| compound | case | theory | remark | weight of the assigned motion in the band [%] |
|---|---|---|---|---|
| a-SiO2 surface at a coverage of 4.1 OH/nm² | band of the bend of OH bonded to Si (mixed with the Si-O stretch of OH bonded to Si; the lower in wavenumber of 2 such; 2 modes per cell) at the reacting site after the step O-H* + SiMe3Cl → O-SiMe3* + HCl, 1.5 nm² surface cell | r2SCAN+rVV10 | one small patch, and a learned potential made the glass; the product may have lower forms | 41 |